## bimolecular gas-phase exchange PtF₆ + BH₃ → PtHF₅ + BH₂F
ωB97X-D3(BJ) results
remark: a species has a lower, rearranged form
Pt-H distance (new bond in the first product): 1.54 Å
Pt-H Mayer bond order (new bond in the first product): 0.87
Hirshfeld charge on the Pt in the first product: 0.90 e

## amorphous SiO₂ (low density), reaction Si-O + HF → Si-F + H-O of one molecule with one Si-O bond, at one 1.63 Å bond picked for a low product, with the attacked Si bonded to 4 O, and the leaving O to 2 Si at an angle of 160° to the bond, at the transition state
r²SCAN+rVV10 results
remark: the glass is a bond-switching model
Bader charge of the attacked Si: 3.27 e
Bader charge of the leaving O: -1.56 e
Bader charge of the molecule's F: -0.79 e
Bader charge of the transferred H: 0.68 e

## ligand dissociation Al(CH₃CH(CH₂)CH₃)2I(ad) → Al(CH₃CH(CH₂)CH₃)I(ad) + CH₃CH(CH₂)CH₃(ad) on Al₃Ti(110) (Al-terminated)
r²SCAN+rVV10//rev-vdW-DF2 results
remark: this method puts whole depositions too far uphill
reaction energy (each species adsorbed separately): -0.20 eV

## amorphous InGaZnO₄ generated with a cooling rate of 3 K/ps, O atom (bonded to 1 In and 2 Ga; 3.16 Å from the defect) at an O vacancy (charge 0; the missing O was bonded to 2 Ga and 2 Zn; nearest metals Ga at 1.5 Å, Zn at 1.8 Å, Zn at 1.9 Å, Ga at 2.4 Å and Zn at 3.5 Å)
HSE06 on r²SCAN geometries results
remark: such values missed their lab check; a learned potential made the glass; the sign means little, as η is near 1
quadrupole coupling C_Q of ¹⁷O: 4.83 MHz